Si(100)-(2×1), with one H on each dimer atom, etch step Br2(g) → Br (held as an anion, near the surface but with no covalent bond to it) + Br (on a further Si and a further Si), with the surface's Si-Si parted (the first reaction of Br2 near the Si-Si back bond of (*Si)2(*SiH)SiBr), 1.18 nm² cell | r2SCAN+rVV10 | scissile Br–Br bond length in the transition-state geometry 2.63 Å